DFT results

GW (G0W0 from PBE) gives orthorhombic ZrGeO4 (space group No. 65) a calculated energy band gap of 2.80 eV.